Computed values

* Ge–O scission in SiGe oxide by F⁻(aq) (cluster model: Ge(OH)₃-OSiH₃), no further explicit waters, etchant at 1 mol/L, associative path: PBE0-D3(BJ)/SMD//B3LYP-D4 (remark: this method missed its lab check; with so few waters the separated reactants lie too high, so the etchant seems too reactive) Gibbs energy of the reactant complex relative to the separated reactants (25 °C) -40.9 kJ/mol, Gibbs energy of the first transition state relative to the separated reactants (Ge-F forms, 25 °C) -27.7 kJ/mol, Gibbs energy of the intermediate relative to the separated reactants (adduct, 25 °C) -71.2 kJ/mol, Gibbs energy of the second transition state relative to the separated reactants (Ge-O breaks, 25 °C) -6.9 kJ/mol, Gibbs energy of the product complex relative to the separated reactants (25 °C) -26.3 kJ/mol
* the aqueous cleavage of the Ta-O bond of TaO(OH)2-OTaO(OH)2 (a cluster model of Ta2O5) by acetic acid, 3 further explicit waters, etchant at 1 mol/L, a path on which the metal first binds the new group: r2SCAN-D4/SMD//B3LYP-D4 (remark: this method missed its lab check; includes the metal's uptake of water; the metal may hold too few waters; forms with a further bridge, which can be much lower, were left out) Gibbs energy of the reactant complex relative to the separated reactants (25 °C) -76.4 kJ/mol, Gibbs energy of the third intermediate relative to the separated reactants (with the bond whole and a new group other than water on the metal, 25 °C) -57.7 kJ/mol
* aqueous oxidation of the Si-P bond of Si(OH)3-PH2 (a cluster model of phosphorus-doped silicon) by H2O2, reactants plus 3 explicit H2O, etchant conc. 1 M, multistep oxidative route: ωB97M-V/C-PCM//B3LYP-D4 (remark: this method missed its lab check) Gibbs energy of the reactant complex relative to the separated reactants (25 °C) 17.0 kJ/mol, Gibbs energy of the intermediate relative to the separated reactants (adduct, 25 °C) 93.1 kJ/mol, Gibbs energy of the second transition state relative to the separated reactants (P-O forms, Si-P breaks, O-O breaks and 2 H transfers, 25 °C) 115.8 kJ/mol, Gibbs energy of the product complex relative to the separated reactants (25 °C) -414.2 kJ/mol
* NH₂O⁻-induced rupture of the Si–H bond of SiH₃-H in aqueous media, microsolvated by 3 extra waters, 1 mol/L etchant, associative route: r2SCAN-D4/SMD//B3LYP-D4 (remark: this method missed its lab check) Gibbs energy of the reactant complex relative to the separated reactants (25 °C) 24.6 kJ/mol, Gibbs energy of the first transition state relative to the separated reactants (Si-O forms and H transfer, 25 °C) 37.9 kJ/mol, Gibbs energy of the intermediate relative to the separated reactants (adduct, 25 °C) 7.2 kJ/mol, Gibbs energy of the second transition state relative to the separated reactants (Si-H breaks and H transfer, 25 °C) 57.2 kJ/mol, Gibbs energy of the product complex relative to the separated reactants (25 °C) -62.4 kJ/mol
* the aqueous cleavage of the Mo-O bond of MoO2(OH)-OMoO2OH (a cluster model of MoO3) by HF, 1 further explicit water, etchant at 1 mol/L, a path on which the metal first binds the new group: PBE0-D3(BJ)/SMD//B3LYP-D4 (remark: this method missed its lab check; includes the metal's uptake of water; the metal may hold too few waters; forms with a further bridge, which can be much lower, were left out) Gibbs energy of the reactant complex relative to the separated reactants (25 °C) 13.3 kJ/mol, Gibbs energy of the first transition state relative to the separated reactants (Mo-F forms and H transfer, 25 °C) 26.1 kJ/mol, Gibbs energy of the intermediate relative to the separated reactants (with the bond whole and a new group other than water on the metal, 25 °C) -7.4 kJ/mol, Gibbs energy of the product complex relative to the separated reactants (25 °C) 23.3 kJ/mol
* neutral hydrolysis of the Ti–N bond of TiF₃-NH₂ (a model cluster for the oxidized titanium nitride surface) in water, model with 3 extra explicit waters, bond hydrolysis in pure water: r2SCAN-D4/SMD//B3LYP-D4 (remark: this method missed its lab check; includes the metal's uptake of water; the metal may hold too few waters) Gibbs energy of the reactant complex relative to the separated reactants (25 °C) -110.9 kJ/mol, Gibbs energy of the transition state relative to the separated reactants (Ti-N breaks, 25 °C) -64.9 kJ/mol, Gibbs energy of the product complex relative to the separated reactants (25 °C) -113.1 kJ/mol
* reaction in water of the OH⁻ anion with the silicon nitride model compound SiF₃-NHSiH₃ to break the Si–N bond, microsolvated by 2 extra waters, 1 mol/L etchant, associative route: ωB97M-V/SMD//B3LYP-D4 (remark: this method missed its lab check) Gibbs energy of the reactant complex relative to the separated reactants (25 °C) -3.1 kJ/mol, Gibbs energy of the first transition state relative to the separated reactants (Si-O forms and H transfer, 25 °C) 20.7 kJ/mol, Gibbs energy of the first intermediate relative to the separated reactants (adduct, 25 °C) -86.1 kJ/mol, Gibbs energy of the second transition state relative to the separated reactants (H transfer, 25 °C) -22.3 kJ/mol, Gibbs energy of the second intermediate relative to the separated reactants (adduct, 25 °C) -26.4 kJ/mol, Gibbs energy of the product complex relative to the separated reactants (25 °C) -107.8 kJ/mol
* Si-O bond-breaking step in wet etching of low-k OSG (modeled by the Si(CH₃)(OH)₂-OSiH₃ cluster) by aqueous F⁻, microsolvated by 6 extra waters, 1 mol/L etchant, associative route: ωB97M-V/C-PCM//B3LYP-D4 (remark: this method missed its lab check) Gibbs energy of the reactant complex relative to the separated reactants (25 °C) 3.4 kJ/mol, Gibbs energy of the first transition state relative to the separated reactants (Si-F forms, 25 °C) 41.6 kJ/mol, Gibbs energy of the intermediate relative to the separated reactants (adduct, 25 °C) 32.5 kJ/mol, Gibbs energy of the second transition state relative to the separated reactants (Si-O breaks, 25 °C) 54.7 kJ/mol, Gibbs energy of the product complex relative to the separated reactants (25 °C) 17.0 kJ/mol
* F⁻-induced Si–O bond scission of Si(OH)₃-OH in water, microsolvated by 4 extra waters, 1 mol/L etchant, associative route: DLPNO-CCSD(T)/CBS//B3LYP-D4 plus ωB97M-V/SMD solvation (remark: this method missed its lab check) Gibbs energy of the reactant complex relative to the separated reactants (25 °C) 8.8 kJ/mol, Gibbs energy of the first transition state relative to the separated reactants (Si-F forms, 25 °C) 35.6 kJ/mol, Gibbs energy of the intermediate relative to the separated reactants (adduct, 25 °C) 23.1 kJ/mol, Gibbs energy of the second transition state relative to the separated reactants (Si-O breaks and H transfer, 25 °C) 74.4 kJ/mol, Gibbs energy of the product complex relative to the separated reactants (25 °C) 22.8 kJ/mol
* aqueous-phase rupture of the Ti–N linkage in TiF₃-NHTi(OH)₃, a molecular model of surface-oxidised titanium nitride, by H₂O₂ whose O–O bond stays unbroken, 3 additional explicit water molecules, 1 M etchant, pathway in which the metal first binds the incoming group: ωB97M-V/SMD//B3LYP-D4 (remark: this method missed its lab check; includes the metal's uptake of water; the metal may hold too few waters; forms with a further bridge, which can be much lower, were left out) Gibbs energy of the reactant complex relative to the separated reactants (25 °C) -82.2 kJ/mol, Gibbs energy of the first transition state relative to the separated reactants (Ti-O forms, 25 °C) -51.0 kJ/mol, Gibbs energy of the first intermediate relative to the separated reactants (with the bond whole and a new group other than water on the metal, 25 °C) -73.9 kJ/mol, Gibbs energy of the second transition state relative to the separated reactants (H transfer, 25 °C) -70.1 kJ/mol, Gibbs energy of the second intermediate relative to the separated reactants (with the bond whole and a new group other than water on the metal, 25 °C) -83.2 kJ/mol, Gibbs energy of the third transition state relative to the separated reactants (H transfer, 25 °C) -79.3 kJ/mol
* H₃PO₄ attack on a WO₂(OH)-OWO₂OH cluster representing WO₃ with W–O bond rupture in aqueous medium, +1 explicit H₂O, etchant 1 mol/L, metal coordinates the incoming group first: ωB97M-V/C-PCM//B3LYP-D4 (remark: this method missed its lab check; includes the metal's uptake of water; the metal may hold too few waters; forms with a further bridge, which can be much lower, were left out) Gibbs energy of the reactant complex relative to the separated reactants (25 °C) -15.7 kJ/mol, Gibbs energy of the first transition state relative to the separated reactants (W-O forms, 25 °C) -31.9 kJ/mol, Gibbs energy of the first intermediate relative to the separated reactants (with the bond whole and a new group other than water on the metal, 25 °C) -42.2 kJ/mol, Gibbs energy of the second transition state relative to the separated reactants (W-O forms, 25 °C) -43.5 kJ/mol, Gibbs energy of the second intermediate relative to the separated reactants (with the bond whole and a new group other than water on the metal, 25 °C) -51.8 kJ/mol, Gibbs energy of the third transition state relative to the separated reactants (W-O breaks, 25 °C) -24.0 kJ/mol
* the aqueous cleavage of the Si-Cl bond of Si(SiH3)3-Cl (a cluster model of silicon after a halogen's etch) by OH⁻, no further explicit waters, etchant at 1 mol/L, direct path with no adduct: r2SCAN-D4/SMD//B3LYP-D4 (remark: this method missed its lab check; with so few waters the separated reactants lie too high, so the etchant seems too reactive) Gibbs energy of the reactant complex relative to the separated reactants (25 °C) 16.4 kJ/mol, Gibbs energy of the product complex relative to the separated reactants (25 °C) -131.2 kJ/mol
* HF₂⁻ attack on a GeH₂F-SiH₃ cluster representing SiGe with Ge–Si bond rupture in aqueous medium, microsolvated by 3 extra waters, 1 mol/L etchant, associative route: PBE0-D3(BJ)/SMD//B3LYP-D4 (remark: this method missed its lab check) Gibbs energy of the reactant complex relative to the separated reactants (25 °C) 18.8 kJ/mol, Gibbs energy of the first intermediate relative to the separated reactants (adduct, 25 °C) 20.5 kJ/mol, Gibbs energy of the second intermediate relative to the separated reactants (with the bond broken and a new group on the center, 25 °C) 150.0 kJ/mol, Gibbs energy of the product complex relative to the separated reactants (25 °C) 8.1 kJ/mol
* aqueous In–P oxidation reaction between H₂O₂ and the In(OH)₂(H₂O)–PH₂ molecular cluster model of InP, reactants plus 6 explicit H2O, etchant conc. 1 M, multistep oxidative route: r2SCAN-D4/SMD//B3LYP-D4 (remark: this method missed its lab check; includes the metal's uptake of water; the metal may hold too few waters) Gibbs energy of the reactant complex relative to the separated reactants (25 °C) -34.7 kJ/mol, Gibbs energy of the first transition state relative to the separated reactants (In-O forms and 2 H transfers, 25 °C) -8.8 kJ/mol, Gibbs energy of the intermediate relative to the separated reactants (with the bond whole and a new group other than water on the metal, 25 °C) -27.4 kJ/mol, Gibbs energy of the second transition state relative to the separated reactants (P-O forms, In-P breaks and O-O breaks, 25 °C) 26.5 kJ/mol, Gibbs energy of the product complex relative to the separated reactants (25 °C) -344.9 kJ/mol
* hydrated F⁻ and NH₄⁺ cleaving the Ge-Ge bond of Ge(OH)₃-GeH₃, a cluster model of Ge, associative route in 1 M pre-associated etchant with 3 extra explicit solvent waters: ωB97M-V/C-PCM//B3LYP-D4 (remark: this method missed its lab check) Gibbs energy of the reactant complex relative to the separated reactants (25 °C) 15.1 kJ/mol, Gibbs energy of the first transition state relative to the separated reactants (Ge-F forms, 25 °C) 22.8 kJ/mol, Gibbs energy of the first intermediate relative to the separated reactants (adduct, 25 °C) 14.2 kJ/mol, Gibbs energy of the second transition state relative to the separated reactants (Ge-Ge breaks, 25 °C) 113.6 kJ/mol, Gibbs energy of the second intermediate relative to the separated reactants (with the bond broken and a new group on the center, 25 °C) 112.0 kJ/mol, Gibbs energy of the third transition state relative to the separated reactants (H transfer, 25 °C) 122.1 kJ/mol
* cleavage by aqueous HF of the Ti–N bond in a TiF₃-NHTi(OH)₃ cluster modeling the oxidized surface of titanium nitride, 3 additional explicit water molecules, 1 M etchant, pathway in which the metal first binds the incoming group: r2SCAN-D4/SMD//B3LYP-D4 (remark: this method missed its lab check; includes the metal's uptake of water; the metal may hold too few waters; forms with a further bridge, which can be much lower, were left out) Gibbs energy of the reactant complex relative to the separated reactants (25 °C) -73.8 kJ/mol, Gibbs energy of the first transition state relative to the separated reactants (Ti-F forms and H transfer, 25 °C) -51.9 kJ/mol, Gibbs energy of the intermediate relative to the separated reactants (with the bond whole and a new group other than water on the metal, 25 °C) -113.6 kJ/mol, Gibbs energy of the second transition state relative to the separated reactants (Ti-N breaks, 25 °C) -79.7 kJ/mol, Gibbs energy of the product complex relative to the separated reactants (25 °C) -167.6 kJ/mol